Formula & Symmetry & Functional & Computed energy band gap [eV] & experiment \\
\hline
PuRu2 & P63/mmc & LDA & 0.00 & PuRu2 (MgCu2 type, Fd-3m): band gap = 0 eV (metallic, no gap) \\